When ZnCo4O8 (C2/m, No. 12) is calculated with r2SCAN+U shifted to the HSE06 gap, the calculated onset above band gap is 0.09 eV, the onset of direct absorption at 10 per μm is 2.97 eV, the direct absorption at 589 nm is 0.00 per μm and the efficiency of an ideal solar cell 0.5 μm thick by direct absorption is 13.0 %.